First-principles data

parallel bilayer of Bi2SeTe2 in AbCaB BcAbC stacking, stacking notation starts at the bottom, capitals mark anions
functional: rev-vdW-DF2
remark: not checked against measurements; sensitive to the choice of valence shells
energy relative to AbCaB CaBcA stacking: 140.57 meV per unit cell
d_int (distance between the layers' facing atomic planes): 3.877 Å

parallel bilayer of Bi2Se3 midway between AbCaB CaBcA and AbCaB AbCaB stacking, stacking notation starts at the bottom, capitals mark anions
functional: optB86b-vdW
remark: not checked against measurements; sensitive to the choice of valence shells
energy relative to AbCaB CaBcA stacking: 47.22 meV per unit cell
d_int (distance between the layers' facing atomic planes): 2.936 Å